DFT results

Formula	Symmetry	Case	Method	Net spin moment of the cell [μB]	Largest spin moment on one atom [μB]
yttrium scandium aluminum oxide Y2ScAlO6	P-6m2	neutral Li interstitial, cell size N_atoms = 30	SCAN	1	0.190